We ran MACE-MPA-0 (machine-learned potential) on ScIn3O6 [R3, no. 146] (-2% uniaxial strain along [11-20]) and found that its E(ε) − E(0) is 2.896 meV atom⁻¹ and its uniaxial stress (+ tensile, − compressive) is -3.490 GPa. We ran PET-MAD-S 1.6 (machine-learned potential) on GaAl3N4 [Pm, no. 6] (-3% uniaxial strain along [100], other dimensions held) and found that its E(ε) − E(0) is 11.24 meV atom⁻¹ and its uniaxial stress (+ tensile, − compressive) is -11.30 GPa. When phosphorus triiodide [R-3, no. 148] (-1.5% uniaxial strain along [1-100], other dimensions held) is calculated with LDA (remark: doubtful: this method may have relaxed the cell to another structure than the given one), the E(ε) − E(0) is 1.169 meV atom⁻¹ and the uniaxial stress (+ tensile, − compressive) is -0.733 GPa. We ran revPBE on Zn3S2Se [Imm2, no. 44] (-3% biaxial strain in the (010) plane, other dimensions held) and found that its E(ε) − E(0) is 19.17 meV atom⁻¹ and its average in-plane stress (tensile positive) is -5.041 GPa. We ran MACE-MPA-0 (machine-learned potential) on WMo [Cmme] (+2% biaxial strain in the (010) plane, other dimensions held) and found that its E(ε) − E(0) is 27.64 meV atom⁻¹ and its average in-plane stress (tensile positive) is 13.03 GPa. We ran SCAN on Ga2NP [P-4m2, no. 115] (-1.2% uniaxial strain along [100]) and found that its E(ε) − E(0) is 0.984 meV atom⁻¹ and its uniaxial stress (+ tensile, − compressive) is -1.887 GPa. We ran r²SCAN on Sr2HfTiO6 [Amm2, no. 38] (+1.5% biaxial strain in the (001) plane) and found that its E(ε) − E(0) is 5.965 meV atom⁻¹ and its average in-plane stress (tensile positive) is 4.754 GPa. When Cs2LuAgI6 [Fm-3m, no. 225] (+1.5% shear strain between [110] and [001]) is calculated with MACE-MPA-0 (machine-learned potential), the E(ε) − E(0) is 0.206 meV atom⁻¹ and the τ_shear is 0.099 GPa. When cuprite (cuprous oxide) (-1.5% uniaxial strain along [111]) is calculated with rigid-ion Morse (force field), the E(ε) − E(0) is 0.532 meV atom⁻¹ and the uniaxial stress (+ tensile, − compressive) is -0.879 GPa. We ran optB88-vdW on AgInBr2 [P-3m1, no. 164] (+3% biaxial strain in the (0001) plane) and found that its E(ε) − E(0) is 4.951 meV atom⁻¹ and its average in-plane stress (tensile positive) is 0.908 GPa. When GeSi5N8 [R-3m, no. 166] (-2% biaxial strain in the (0001) plane) is calculated with PET-OMat-S (machine-learned potential), the E(ε) − E(0) is 16.92 meV atom⁻¹ and the average in-plane stress (tensile positive) is -16.36 GPa. We ran PET-OMat-S (machine-learned potential) on tantalum(V) nitride [Cmcm, no. 63] (+1.6% biaxial strain in the (001) plane) and found that its E(ε) − E(0) is 9.632 meV atom⁻¹ and its average in-plane stress (tensile positive) is 7.243 GPa.